DFT results

According to r2SCAN+rVV10, bis(acetylacetonato)dicarbonylruthenium adsorbed on hydroxylated monoclinic ZrO2(-111), with 4.5 bridging OH per nm² (1.33 nm² cell) (remark: crowded by its periodic images; includes a rearrangement of the surface; the adsorbed molecule has a nearly broken bond) has a shortest O–Zr distance between the molecule and the surface (O in the molecule, Zr in the surface) of 2.32 Å, a shortest Ru–O distance between the molecule and the surface (Ru in the molecule, O in the surface) of 2.06 Å, a shortest O–H distance between the molecule and the surface (O in the molecule, H in the surface) of 1.79 Å, a percentage elongation of the most stretched Ru-O bond of the adsorbate of 90 % and a sum of the Bader net atomic charges over the adsorbed molecule of -0.17 e.